Computed values

Calculations on Fe5Ni in Cmmm (+2.25% shear strain between [100] and [010]) with EAM (force field) yield an E_strain of 0.375 meV/atom and a τ of 0.474 GPa.
With PET-OMAD-S (machine-learned potential), we obtain for alpha-Ta₅Si₃ (-3% equibiaxial strain in (110)) an E_strain of 38.67 meV/atom and a ⟨σ∥⟩ (tension positive) of -14.00 GPa.